First-principles data

## dissociation of adsorbed Si3H8 into adsorbed SiH3SiHSiH3 and H on Br-covered, Si-terminated tetragonal MoSi2(112) (6.5 Br nm⁻²), periodic surface cell of 1.24 square nanometres
rev-vdW-DF2 results
remark: the layer has a lower arrangement that the search missed; the surface itself rearranges; the layer rearranges into a higher form than its reference, and a lower one may exist
Si-H bond length in the transition state (breaking bond): 2.15 Å
rigid-slab imaginary frequency at the first-order saddle point, given as a positive number: 449 1/cm
net atomic Bader charges summed over the adsorbate in the transition state: -0.26 e
zero-point energy correction to the forward activation energy: -0.06 eV

## cleavage of Si3H8* into SiH3SiHSiH3* + H* on a δ-Ni2Si(100) slab (cell axes b < a < c) terminated by Ni and pre-covered by 5.7 Cl per nm², periodic surface cell of 1.05 square nanometres
rev-vdW-DF2 results
Si-H bond length in the transition state (breaking bond): 2.02 Å
rigid-slab imaginary frequency at the first-order saddle point, given as a positive number: 298 1/cm
net atomic Bader charges summed over the adsorbate in the transition state: 0.22 e
zero-point energy correction to the forward activation energy: -0.08 eV